Simulation summary

r2SCAN run on Si at the Σ5 (001) twist grain boundary in fcc Cu, substituting on the most open Cu site, one solute atom per 0.64 nm² (remark: this method missed its lab check) finished: dopant or impurity segregation energy, bulk Cu substitutional site as zero (negative if trapped) = 0.13 eV